Calculated properties

DFT-r2SCAN run on AuAlSe2 (space group R-3m) finished: m_e* = 0.17 m_e
rev-vdW-DF2 run on SO3 (space group P21/c), +4.5% [001]/[010] shear strain finished: harmonic mean of the directional hole effective masses = 3.640 m_e, median of the energy distribution of optical transitions = 10.13 eV, total energy per atom referenced to zero strain = 0.738 meV atom⁻¹, shearing stress (τ) = 0.391 GPa
DFT (LDA) run on BaPd2Sb2 (space group I4/mmm), [100] axis strained uniaxially by +2.4% finished: cell volume per atom = 24.0 Å³ per atom
DFT-r2SCAN run on Ge3AsO4F3 (space group R3) finished: cell parameter a = 11.77 Å, lattice parameter c = 4.649 Å, density ρ = 3.695 g cm⁻³, average nearest-neighbour interatomic distance = 1.801 Å, shortest As–X distance (X in the first shell) = 1.693 Å, longest center-to-vertex distance in the As coordination polyhedron = 1.698 Å
GLLB-SC run on Sr2Ca2SiGe (space group Imma), (001) biaxial strain, ε = +1.5% finished: harmonic mean of the directional hole effective masses = 0.665 m_e
DFT-PBEsol run on Nb4TiC3 (space group P63/mmc) finished: cell volume per atom = 13.0 Å³ per atom
DFT-r2SCAN run on BaNbO3 (space group P63/mmc) finished: enthalpy of formation = -3.13 eV atom⁻¹
DD-r2SCANH run on LaInZnTeSe2 (space group Pm) finished: computed minimum direct energy gap = 1.848 eV